Computed values

When CoFeCrO4 (space group Imma, orthorhombic) is calculated with r2SCAN+U, the root-mean-square displacement of Co along one axis at 298 K is 0.066 Å, the root-mean-square displacement of Fe along one axis at 298 K is 0.062 Å, the root-mean-square displacement of Cr along one axis at 298 K is 0.057 Å and the root-mean-square displacement of O along one axis at 298 K is 0.070 Å.

When ZnFeSnF6 (space group C2) is calculated with r2SCAN+U and HSE06, the wavenumber ν̃ of the most intense IR line is 274 cm^-1, the band strength A of the most intense IR absorption is 507 km/mol, the ΣI_IR is 2821 km/mol and the frequency of the highest polar LO mode is 499 cm^-1.

When Sr2LaCu2GaO7 (space group Ima2) is calculated with r2SCAN and HSE06, the wavenumber ν̃ of the most intense IR line is 327 cm^-1, the band strength A of the most intense IR absorption is 1082 km/mol, the ΣI_IR is 8370 km/mol and the frequency of the highest polar LO mode is 720 cm^-1.

We ran r²SCAN on RbBe2B2O4(BO3) (space group Pmn21, orthorhombic) and found that its peak electromechanical coupling k² of the shear thickness mode is 1.2 %, its highest transverse thin-film piezoelectric coefficient e_31,f is 0.35 C m⁻² and its maximum piezoelectric energy-harvesting figure of merit (FOM) is 2.7 GPa.